DFT results

amorphous In-Ga-Zn-O (In:Ga:Zn = 1:3:2), Ga atom (bonded to 4 O; 3.93 Å from the defect) at an O vacancy holding one H (charge +1; as H on metal; the missing O was bonded to 2 Ga and 1 Zn; nearest metals Ga at 1.7 Å, Zn at 1.9 Å, Ga at 2.1 Å, Ga at 2.9 Å and In at 3.5 Å) by r2SCAN (remark: such values missed their lab check; a learned potential made the glass) => ⁷¹Ga quadrupole coupling C_Q (eQV_zz/h) -17.3 MHz, electric-field-gradient (EFG) asymmetry η 0.27